DFT results

We ran r2SCAN+rVV10 on La4Sb2N2Se [C2/m] and found that its elastic stiffness C44 is 42.4 GPa, its elastic stiffness C55 is 15.5 GPa, its elastic stiffness C66 is 35.2 GPa, its elastic stiffness C15 is 13.1 GPa, its elastic stiffness C25 is 0.6 GPa and its elastic stiffness C35 is 5.7 GPa.